DFT results

With DFT-PBEsol, we obtain for a (100) slab of ordered SnS0.5Se0.5 in Pmn21, orthorhombic (8.2 Å thick film) an electron affinity of 4.20 eV. Calculations on a nanosheet of ordered Sb2Se1.5Te1.5 in Cm, monoclinic (number of layers: 1) with DFT (LDA) (remark: doubtful) yield an electron affinity of 4.54 eV. With LAK, we obtain for a neutral missing tellurium atom in a sheet of Al4TeSeS2 (32-atom supercell) (remark: doubtful) an electron affinity of 3.95 eV. Calculations on a (001) slab of KVSe2 in C2/c, monoclinic (5.2 Å thick film) with optB88-vdW yield an electron affinity of 3.82 eV.